PbVS2 (P6_3/mmc, no. 194), under biaxial strain of -1% in the (11-20) plane by rev-vdW-DF2 => mean atomic volume 20.2 Å^3/atom
Ge4SSe3 (Pm, no. 6), under biaxial strain of -0.8% in the (001) plane by rev-vdW-DF2 => mean atomic volume 22.5 Å^3/atom
Mo2ScCsO8 (P-3m1, no. 164) by CHGNet 0.3.0 (machine-learned potential) => mean atomic volume 21.2 Å^3/atom
CuHFCl (R3m, no. 160), under biaxial strain of -1% in the (0001) plane by LDA => mean atomic volume 15.2 Å^3/atom